Computed values

DFT-LDA run on Ta₂NbWGe₂Si₆ (#107) finished: DOS within ~0.4 eV of EF = 0.277 states/eV per atom